Computed values

crystal & space group & system & functional & remark & result \\
\hline
Ni2Si & Pnma & dissolved Hf, rich limits set by the pure elements or spontaneous vacancies, ignoring other compounds & RPBE on r2SCAN geometries & the same calculation in r2SCAN missed its lab check & activation energy for Ni-vacancy-mediated diffusion at equilibrium under Ni-rich conditions, referenced to the most stable site 3.83 eV; Si-rich equilibrium activation enthalpy of diffusion via V_Ni, with its most stable site as the zero of energy 1.75 eV \\
hydroxylated monoclinic HfO₂(1̄11) surface (2.3 terminal OH/nm², 2.3 bridging OH/nm²) & - & C atom (bonded to 3 H and Si; C-Si 1.87 Å) of intact adsorbed SiMe2Cl2, at a coverage of 0.76/nm² & r2SCAN ΔSCF on r2SCAN+rVV10 geometries & not checked against measurements; partly dissociated, with a bond stretched by over 18%; at best metastable, as a reacted form is lower & core-level C 1s binding-energy shift (relative to C bonded to 3 H and Si in gaseous SiMe2Cl2) -1.22 eV; initial-state part of the C 1s shift (relative to C bonded to 3 H and Si in gaseous SiMe2Cl2) 0.10 eV; final-state (screening) part of the C 1s shift (relative to C bonded to 3 H and Si in gaseous SiMe2Cl2) -1.32 eV \\
cubic AlSc & Pm3̄m & isolated 2.87 nm thick (100) slab, 17 atomic planes, top and bottom surfaces terminated by aluminum & r²SCAN & - & N(E_F) 0.371 states/(eV atom) \\
thermal ALD of CuAl2 on Al/Cu-terminated θ-CuAl2(101) from Cu(P(CH3)3)Cp, then Al(N(CH3)2)3, then H2 & - & doses: 10 Pa for 2 s then 100 Pa for 10 s then 100 Pa for 10 s, with 5 s purges & a mean-field microkinetic model on r2SCAN+rVV10//rev-vdW-DF2 (worse than guessing on published processes) & this model missed its lab check; the precursor already loosens a ligand as it lands; the model has no sink for the precursor's carbon, so any that stays limits growth; saturation is unsure, as dense layers rebuild the surface; self-limited growth, off the film's composition, with solid C favoured & net growth per cycle (GPC) of Al at 200 °C 0.080 atoms/nm²; net growth per cycle (GPC) of Cu at 200 °C 3.1 atoms/nm² \\
reaction AlH3(N(CH3)3)* → AlH3* + N(CH3)3* on Al/Sc-terminated Al3Sc(111) precovered with 2.5 acac per nm² & - & 2.03 nm² cell, acac: acetylacetonate & harmonic transition-state theory on RPBE//rev-vdW-DF2 & the barrier may be too high, as the path starts above the reactants' lowest state; may be too fast, as any rise to the separated fragments isn't counted & log10(reaction probability per collision from the gas) at 300 °C, site blocking by the layer ignored -14.6 \\
a-In-Zn-O (cation ratio In:Zn = 1:1) & - & In atom (neighbours O at 2.12, 2.13, 2.18, 2.25, 2.35 and 2.46 Å; nearest metal Zn at 3.00 Å; 5.98 Å from the defect) at an O vacancy holding one H (charge 0; as H on metal; the missing O was bonded to 2 In and 1 Zn; nearest metals Zn at 1.9 Å, In at 2.1 Å, In at 2.9 Å, In at 3.2 Å and In at 3.4 Å) & r²SCAN & a learned potential made the glass; it may ionize in a larger cell; this form is never the stable one in HSE06 & l = 0 component of the spin population in the atom's PAW augmentation sphere 0.003 electrons; on-site p spin magnetisation within the PAW radius 0.000 electrons; atomic d spin population ρ_d within the PAW radius 0.000 electrons \\
an O vacancy with added H near the interface of HfO2/SiO2 on Si(001) (model 2) & - & 0.0 Å into the Si from interface 1, the upper (001) face of Si against SiO2 & HSE06 & one site in one model; not checked against measurements & H binding energy at fixed charge state q = 0 (free-atom reference, positive = bound) 1.37 eV; binding energy E_b with respect to a free H atom (E_F at the Si VBM, E_b > 0 if bound) 2.28 eV; binding energy E_b with respect to a free H atom (E_F at Si mid-gap, E_b > 0 if bound) 1.72 eV; energy required to remove H as a free atom with E_F at the bottom of the Si conduction band 1.71 eV \\
fluorinated m-ZrO₂(1̄11), F areal density 18.0 × 10¹⁴ cm⁻² & - & reaction Zr* + 4 F* + 3 CF3COOH(g) → Zr vacancy + ZrF(CF3COO)3(g) + 3 HF(g) at a top Zr atom (originally bonded to 6 F; already out on the surface, 6.4 Å from its lattice site), 1.33 nm² supercell with the surface rebuilt & HSE06-D3(BJ)//r2SCAN+rVV10 & r2SCAN+rVV10 missed its lab check on which materials etch; the surface has many rebuilt forms, and lower ones may exist; the surface is metastable, as it has a lower form & net reaction energy per atom removed 3.10 eV \\
rutile stannic oxide & - & substitutional Zn on the Sn site, charge 0, spin 1, about C2v symmetry, nucleus: Sn with 6 O at 2.03 to 2.08 Å, 3.59 Å from the atom with the most spin, mean of 4 alike & HSE06 & a lower, rearranged state exists; the isotropic part lacks core polarization & isotropic ¹¹⁹Sn hyperfine coupling constant A_iso 8.97 MHz; ¹¹⁹Sn dipolar hyperfine coupling T (A∥ = a_iso + 2T) -0.53 MHz \\
decomposition of MoO₂Br₂* to MoO₂Br* + Br* over silicon-terminated Mo₃Si(110) with preadsorbed hydrogen (14.8 atoms/nm²) & - & supercell area of 1.35 nm² & rev-vdW-DF2 & this method missed its lab check on clean surfaces' barriers; the layer rearranges into a higher form than its reference, and a lower one may exist; the barrier may be too high, as the path starts above the reactants' lowest state & activation energy (E_a) relative to the adsorbed reactant state 1.42 eV \\
amorphous In-Ga oxide (In:Ga = 1:2) & - & Ga atom (bonded to 5 O at 1.82 to 2.12 Å), defect-free, quenched sample 4 & r²SCAN & such values missed their lab check; a learned potential made the glass & NQCC C_Q for Ga-71 15.2 MHz; EFG tensor asymmetry 0.02 \\
additional beryllium atom in the amorphous Cu₅₀Ta₅₀ matrix & - & starting positions at the largest voids, after relaxation, mean over sites & RPBE on r2SCAN geometries & the same calculation in r2SCAN missed its lab check; a learned potential made the glass; single hops understate the barrier to diffusion & energy barrier of the most facile single hop 0.65 eV \\